Computed values

As measured, Ag3AsS3 (R3c) has a density of 5.63 g/cm³ (proustite, single crystal). We ran r2SCAN on Ag3AsS3 [R3c] and found that its crystallographic density Dx is 5.41 g/cm³, its energy relative to competing phases is -6 meV per atom and its cohesive energy (E_coh) is 3.07 eV/atom.
When ScRhSe [F-43m] is calculated with r2SCAN, the crystallographic density Dx is 6.81 g/cm³, the energy relative to competing phases is 213 meV per atom, the cohesive energy (E_coh) is 5.17 eV/atom and the DOS at the Fermi level is 0.01 per eV per atom.